formula; symmetry; case; theory; remark; result
Bi2Os2O7; Fd-3m; +1.5% biaxial strain in the (001) plane; DFT (r2SCAN); doubtful; shortest distance from Os to its first shell of neighbours 2.008 Å
OsFe3B4; Pm; -; DFT-PBE; -; "shortest distance from Os to its first shell of neighbours 2.181 Å; longest distance from Os to its first shell of neighbours 2.283 Å"